First-principles data

1. Pt(111) without adsorbates, one impact of a neutral 6.8 eV Xe atom, polar angle of incidence 30°, impact parameters of 0.68 Å and 1.95 Å with respect to two first-layer Pt atoms, surface temperature 0 K: r2SCAN molecular dynamics (remark: not checked against measurements; one trajectory, not a mean) number of unhealed bond breaks in the slab 0.00
2. bare Ru(0001), one impact of a neutral 25 eV H atom, incident along the normal, aimed at a point 0.1 Å from the highest Ru atom, on a line that passes 0.10 Å from Ru at the top and 1.48 Å from Ru 2.0 Å below the top, slab at 0 K: r2SCAN molecular dynamics (remark: not checked against measurements; the pseudopotentials make the closest collision's repulsion too high; one trajectory, not a mean; leaves out the loss to the electrons, which may be larger) number of unhealed bond breaks in the slab 0.00
3. clean Si(100) surface with the p(2×2) buckled-dimer reconstruction, one impact of a neutral 5 eV H atom, incident along the normal, on a line that passes 1.79 Å from Si at the top and 0.84 Å from Si 1.4 Å below the top, slab at 0 K: r2SCAN molecular dynamics (remark: not checked against measurements; the slab is thin for this impact; one trajectory, not a mean) number of unhealed bond breaks in the slab 0.00
4. bare Mo(110), one impact of a neutral 15 eV Ar atom, incident along the normal, aimed at a point 0.1 Å from the highest Mo atom, on a line that passes 0.10 Å from Mo at the top and 1.47 Å from Mo 2.1 Å below the top, slab at 0 K: PBEsol molecular dynamics (remark: not checked against measurements; one trajectory, not a mean) number of unhealed bond breaks in the slab 0.00
5. bare m-HfO$_2$(-111) surface, one impact of a neutral 25 eV Cl atom, incident along the normal, aimed at a point 0.1 Å from the highest Hf atom, on a line that passes 1.69 Å from O at the top and 0.10 Å from Hf 0.9 Å below the top, slab at 0 K: r2SCAN molecular dynamics (remark: not checked against measurements; one trajectory, not a mean) number of the slab's bonds left broken (between the atoms that remain, after relaxing) 0.00
6. Cu(111) without adsorbates, one impact of a neutral 15 eV Ar atom, launched straight down at a 0 K slab, toward a spot 0.1 Å from the highest Cu atom, on a line 0.10 Å from a top Cu and 1.36 Å from another Cu 2.1 Å below the top: RPBE molecular dynamics (remark: not checked against measurements; one trajectory, not a mean) number of unhealed bond breaks in the slab 0.00
7. graphite(0001) slab, one impact of a neutral 14 eV Ar atom, polar angle of incidence 60°, impact parameters of 1.79 Å and 1.37 Å with respect to two first-layer C atoms, surface temperature 0 K: RPBE molecular dynamics (remark: not checked against measurements; the slab relaxed to another structure in this functional; one trajectory, not a mean) number of unhealed bond breaks in the slab 0.00
8. reorganized amorphous Si$_3$N$_4$ network with fluorine and NH present, one impact of a neutral 25 eV Ar atom, incident along the normal, on a line that passes 0.33 Å from H 1.0 Å below the top and 0.78 Å from N 1.8 Å below the top, slab at 0 K: r2SCAN molecular dynamics (remark: not checked against measurements; a longer run might end differently; one trajectory, not a mean; a learned potential made the glass) number of unhealed bond breaks in the slab 0.00